First-principles data

1. GaInNAs in Pm: PBE+D3 density of states within about 0.4 eV of the Fermi level 0.115 states/eV per atom
2. VTi₃HfN₅ in R3m: DFT (PBEsol) calculated band gap 0.00 eV
3. Bi₂SnP₂I₂ in R3m: PBE+D3(BJ) volume 28.5 Å³ per atom
4. Hf3Ti3N4 in R32, at 8 GPa: vdW-DF-cx density of states within about 0.2 eV of the Fermi level 0.393 states/eV per atom
5. HfSi2 in P6/mmm: DFT (PBEsol) density 8.122 g/cm³, mean distance to the nearest neighbour 2.512 Å, lattice constant a 4.029 Å, lattice constant c 3.413 Å, shortest distance from Hf to another atom 2.885 Å [measured: HfSi2 (Cmcm): density = 7.98 g/cm³]
6. SnZnO₃ in R3c: DFT (PBE) (remark: doubtful) calculated band gap 1.05 eV [measured: band gap = 3.4 eV]
7. FeB-type LaSi, at 1 GPa: PBE+D4 density of states within about 0.2 eV of the Fermi level 0.822 states/eV per atom
8. Ge₂SbBiTe₅ in P3m1: DFT (PBEsol) mean electron mass 0.12 electron masses
9. Pb₂AgCsBr₆ in P4/mmm: PET-OMAD-S (machine-learned potential) (remark: without LO-TO splitting) top optical phonon 179 cm⁻¹
10. Ni₅Pt in P2/m, under uniaxial strain of +2.25% in the [010] direction: DFT (PBE) volume 11.9 Å³ per atom
11. MgGeO₂ in C2/m: rev-vdW-DF2 mean electron mass 0.54 electron masses
12. tetragonal BaO₂ in I4/mmm: GW (G0W0@PBE) calculated smallest direct gap 3.896 eV